Calculated properties

At the r2SCAN+rVV10 level, N/Nb(110) with 9.8 N atoms nm⁻² adsorbed on the originally clean surface (0.92 nm² slab cell) (remark: a rebuilt layer, which a real surface needn't reach; this method missed its lab check on level shifts) shows an electron work function of 3.82 eV and a work function shift with respect to the unmodified surface of -0.87 eV. According to rev-vdW-DF2, the dissociation of adsorbed HI into adsorbed H and I on Mo(110) with 1.7 preadsorbed C6H6 per nm² (slab cell with a surface area of 1.75 nm²) has a d(I–H) at the transition state for the bond being cleaved of 1.85 Å, a ν_imag of the transition state (magnitude, slab frozen) of 321 cm⁻¹, a net charge on the adsorbate at the saddle point (Bader partitioning) of -0.30 e and a zero-point energy contribution to the forward activation barrier of -0.03 eV. According to DFT-HSE06, the H_i–Ga_Al pair in corundum (Al2O3) (charge 0, spin 1/2, about C3 symmetry, nucleus: Al with 6 O at 1.85 to 1.98 Å, 3.67 Å from the atom with the most spin, mean of 3 alike, the lower in isotropic coupling's size of 2 such) (remark: this charge is never the stable one) has a ²⁷Al quadrupolar coupling constant of 2.18 MHz, an electric field gradient asymmetry parameter of 0.68 and a Voronoi atomic spin population ρ of 0.001 electrons. According to CCSD(T)//ωB97X-D3(BJ), the gas-phase dissociation Ti(MeCp)H3 → Ti(MeCp)H2 + H (remark: not checked against measurements; some of this molecule's thresholds have a large triples correction) has a bond dissociation energy (BDE) at 0 K of 2.52 eV. According to ωB97X-D3(BJ), the transition state of the gas-phase protolysis TaBr2Cl3 + HCl → TaBrCl4 + HBr (singlet path) has a bond-breaking Ta···Br distance of 2.73 Å, a Mayer bond order of the breaking Ta–Br bond of 0.58, a bond-breaking H···Cl distance of 1.59 Å, a Mayer bond order of the breaking H–Cl bond of 0.41, a length of the forming Ta–Cl bond of 2.54 Å and a Mayer bond order of the incipient Ta···Cl bond of 0.63. According to r2SCAN+rVV10//rev-vdW-DF2, Ta(CH3)3Cl2 adsorbed on Al-terminated Al3Ta(110) precovered with 7.2 Cl per nm² (1.4 nm² cell) (remark: the same calculation in rev-vdW-DF2 missed its lab check on clean surfaces; the surface itself rearranges; the layer rearranges into a lower form than its reference; the layer has a lower arrangement that the search missed; may include a further rebuilding of the surface) has an adsorption energy (negative values indicate binding) of -0.83 eV and an adsorption energy difference from the bare surface (positive if weaker) of -0.27 eV. At the DFT-r2SCAN level, interstitial H in amorphous In2O3 (in cells of 150 atoms) (charge -1, with H bonded to In at 1.93 Å, In at 1.97 Å, and 2.46 Å from the nearest O) (remark: a learned potential made the glass; this method's wavenumbers just missed their lab check) shows a maximum harmonic vibrational wavenumber of H of 1423 cm⁻¹ and a QTAIM charge of H of -0.47 e. According to HSE06-D3(BJ)//r2SCAN+rVV10, the etch step CH2F2(g) → CH2F (on 1 Cu) + F (on 1 Cu), with the surface's Cu-Cu and Cu-Cu formed (CH2F2 breaking its C-F bond) on bare Cu2O(111) (1.24 nm² cell) (remark: not checked against measurements; the surface is metastable, as it has a lower form) has an E_ads of the reactant (negative if bound) of -0.37 eV and an energy of reaction (infinitely separated reactants to product) of 0.72 eV. According to DFT-PBEsol, the point defect Fe_Si in 4H-SiC (space group P6_3mc, hexagonal) (4H phase, h site of the Si sublattice, +2 charge state, spin moment 2 μB) (remark: from a small supercell, whose images affect the defect strongly; sensitive to a small gap between the defect's levels) has a spring constant for stretching between iron and the closest carbon atom of 10.8 eV/Å² and a Fe–C stretching force constant for the 2nd to 4th nearest C atoms of 10.1 eV/Å². At the optB88-vdW//rev-vdW-DF2 level, the elementary step CH3CH(CH3)OH(ad) → CH3CH(CH2)OH(ad) + H(ad) on acac-modified Rh(111) (ligand density 1.9 nm⁻²) (1.57 nm² cell, acac: acetylacetonate) (remark: the same calculation in rev-vdW-DF2 missed its lab check on clean surfaces' barriers; any barrier to entering the layer is left out) shows an energy of the activated complex relative to the reactant in the gas phase of -0.32 eV. At the r2SCAN with a full core hole level, an O atom (neighbours Ga at 1.81 Å (which has 4 O), Zn at 2.00 Å (4 O), In at 2.08 Å (5 O); 2.46 Å from the defect) at an O vacancy (charge +2; the missing O was bonded to 1 In, 1 Ga and 1 Zn; nearest metals In at 2.2 Å, Ga at 2.5 Å, Zn at 2.7 Å, Zn at 2.7 Å and In at 3.5 Å) in amorphous In-Ga-Zn-O (In:Ga:Zn = 3:2:1) (remark: such values missed their lab check; a learned potential made the glass) shows an O K-edge NEXAFS onset shift referenced to the same atom without the defect of 0.40 eV and an O K-edge XANES centroid shift (same atom, with defect minus without) of -0.16 eV. According to DFT-HSE06, the point defect Cu_Y in cubic Y2O3 (Y site surrounded by 6 O atoms averaging 2.28 Å away, m_tot(q = +1) = 1 μB, m_tot(q = 0) = 2 μB, q = +1 not in its ground-state configuration) (remark: may be a broken-symmetry spin state; the host itself traps this carrier about as well) has a (1+/0) thermodynamic transition level above the valence band edge of 0.53 eV and a (1+/0) thermodynamic transition level below the conduction band edge of 5.13 eV.